Computed values

formula & theory & remark & result \\
\hline
gas-phase reaction of Mo(CO)5 with CH3OH giving the oxidative-addition product MoH(CH3O)(CO)5 & PW6B95-D3(BJ)//ωB97X-D3(BJ) & the same calculation in ωB97M-V missed its lab check on transition metals' reaction enthalpies & enthalpy change from reactants to products at 298 K 28.4 kJ mol⁻¹ \\
the gas-phase abstraction SiH(CH3)3 + O → SiH(CH2)(CH3)2 + OH & CCSD(T)//ωB97X-D3(BJ) & - & enthalpy change from reactants to products at 298 K -2.7 kJ mol⁻¹ \\
gas-phase reaction Mo(iPrCp)2H2 + H2 → Mo(iPrCp)H3 + iPrCpH & ωB97M(2)//PBE0-D3(BJ) & not checked against measurements; far from the other functionals; a ground state's spin is unsure & reaction enthalpy change, ΔH_rxn (298 K) 372.6 kJ mol⁻¹ \\
gas-phase reaction between TiI4 and SiH2 yielding the insertion product Ti(SiH2I)I3 & CCSD(T)//ωB97X-D3(BJ) & the same calculation in ωB97M-V missed its lab check on transition metals' reaction enthalpies & enthalpy change from reactants to products at 298 K -150.4 kJ mol⁻¹ \\